| Crystal | System | Functional | Remark | Result |
|---|---|---|---|---|
| gaseous Co(SiH3)(CO)3⁺ | cation of: tricarbonyl(silyl)cobalt | ωB97M-V//ωB97X-D3(BJ) | - | ground-state multiplicity 2 |
| trigonal yttrium oxyfluoride | substitutional B on the O site | r²SCAN | a lower state may be missing; the spin is unsure | number of unpaired electrons (q = +5) 0.0 |
| silicon (100)-(2×1) surface passivated with one NH2 and one H per dimer, NH2 groups in a line on one side of the dimer row | reaction N-H* + MoO2Cl2 → N-MoO2Cl* + HCl (first ligand exchange), 1.18 nm² surface cell | rev-vdW-DF2//r²SCAN+rVV10 | r2SCAN+rVV10 missed its lab check on barriers | E_a (relative to the adsorbed state) 0.46 eV; relative energy of the transition state (zero = separated reactants) -0.61 eV; reverse barrier from an intermediate 0.37 eV; energetic span δE, max(E_j − E_i) with state j after state i, desorption included 1.06 eV |
| freestanding (100)-oriented brookite (Pbca) TiO2 film 6 cation layers thick | indexed with a = 9.2 Å, b = 5.4 Å, c = 5.1 Å, coverage of 3 HF per 28 Å² on each surface | one-shot HSE06 on r²SCAN+rVV10 orbitals and geometries | not checked against measurements; some molecules are loosely bound and turn easily; sensitive to the arrangement of H; one-shot gaps come out too wide in this compound; the k-mesh can miss a band edge | χ (bulk CBM, two-surface average) 4.44 eV |